Calculated properties

4H-carborundum in P6₃mc, hexagonal, Pd replacing Si, 4H polytype, charge -1, spin 3/2, on the hexagonal site of Si, about C3v symmetry, nucleus: C with 3 Si at 1.83 to 1.84 Å and 1 Pd at 2.09 Å, 2.09 Å from the atom with the most spin | PBEsol on HSE06 geometries | A_iso(¹³C) 12.7 MHz | b(¹³C) (where A∥ = a + 2b) 6.93 MHz | Voronoi spin population of the atom 0.274 electrons
cubic diamond (carbon), Mg on a lattice site next to O on a lattice site, charge +2, spin 1, about C3v symmetry, nucleus: C with 4 C at 1.53 to 1.55 Å, 2.33 Å from the atom with the most spin, mean of 6 alike | r2SCAN on HSE06 geometries (remark: in a test radical the isotropic part was over 25% off the all-electron value) | A_iso(¹³C) 11.9 MHz | b(¹³C) (where A∥ = a + 2b) 2.66 MHz